Computed values

When monoclinic AcWO4F in C2/m is calculated with DFT (r2SCAN), the electrons per atom (filled shells, O 2p) is 4.8, the band centre from the valence band top (filled shells, O 2p) is -1.68 eV, the electrons per atom (filled shells, F 2p) is 5.6 and the band centre from the valence band top (filled shells, F 2p) is -1.57 eV.

When orthorhombic Mg6RhIr in Pmm2 is calculated with DFT (r2SCAN), the wavelength (dip in reflectance) is 410 nm and the reflectance (dip in reflectance) is 50 %.

When tetragonal BaZn6Si2 in P4/mmm is calculated with DFT (r2SCAN), the calculated band gap is 0.00 eV.

We ran DFT (r2SCAN) on monoclinic FePd6Cu3 in P21/m and found that its net moment is 0.00 μB/atom.

We ran hybrid DFT (HSE06) on monoclinic CoAl2Br8 in C2/m and found that its sizes of the largest moments within atomic spheres (Co) is 2.68 μB.

When tetragonal Mn3Pt12Ag in P4/mmm is calculated with DFT (r2SCAN), the states at the Fermi level is 0.78 per eV per atom.

When orthorhombic SrGaF5 in P212121 is calculated with DFT (r2SCAN), the nearest neighbours (Ga–F) is 1.84 Å and the nearest neighbours (Sr–F) is 2.43 Å.

We ran r2SCAN shifted to the HSE06 gap+SOC on orthorhombic Lu2PoS2 in Immm and found that its refractive index at long wavelengths is 2.70, its electronic permittivity is 7.27, its refractive index at 589 nm is 3.28, its birefringence at long wavelengths is 0.434, its birefringence at 589 nm is 1.004 and its onset of direct absorption at 1 per μm is 2.19 eV.

We ran r2SCAN+rVV10 on Ti4SnTe8 in R-3m and found that its field gradient Vzz (Sn) is -2.06 ×10²¹ V/m² and its field gradient's asymmetry (Sn) is 0.00.

We ran DFT (r2SCAN) on Sc7SbS5 in Cmcm (remark: metallic, and in good metals electrons carry most of the heat) and found that its bulk over shear modulus is 1.98, its longitudinal sound speed is 6.41 km/s, its transverse sound speed is 3.53 km/s, its mean sound speed is 3.93 km/s, its Debye temperature is 438 K and its minimum lattice thermal conductivity is 1.0 W/(m K).

We ran DFT (r2SCAN) on monoclinic Ca2Ag3Ga in Cm and found that its elastic constant (C44) is 16.1 GPa, its elastic constant (C55) is 18.3 GPa, its elastic constant (C66) is 20.6 GPa, its elastic constant (C15) is 3.4 GPa, its elastic constant (C25) is 9.9 GPa and its elastic constant (C35) is 3.9 GPa.

We ran DFT (r2SCAN) on CaRhPdGe2 in I-4m2 and found that its width of hyperbolic range is 0.00 eV and its mean interband ε2 from 800 to 2500 nm is 32.

When rhombohedral Ba2SrMg9 in R-3m is calculated with DFT (r2SCAN), the shear modulus is 13.0 GPa, the Young's modulus is 33.5 GPa, the Poisson ratio is 0.29, the density is 2.59 g/cm³, the hydrostatic bulk modulus is 26.0 GPa and the universal anisotropy index is 0.07.

We ran r2SCAN+rVV10 on monoclinic Cs2Li2PaSe4 in C2/m and found that its quadrupole coupling size (Li) is 0.048 MHz and its highest NQR line (Li) is 0.026 MHz.

When monoclinic Mg(ClO4)2·2H2O in C2/m is calculated with r2SCAN+rVV10, the electron density of states mass is 0.58 m_e, the effective density of conduction states at 300 K is 1.1e+19 per cm³, the distance to the next conduction band is 1.42 eV, the hole mass is 7.1 m_e, the hole density of states mass is 11 m_e and the effective density of valence states at 300 K is 9.3e+20 per cm³.

We ran r2SCAN+SOC on orthorhombic TlCeCuSe3 in Cmcm and found that its valence spin splitting is 0.00 meV, its valence spin splitting coefficient α is 0.00 eV Å, its conduction spin splitting is 0.00 meV and its conduction spin splitting coefficient α is 0.00 eV Å.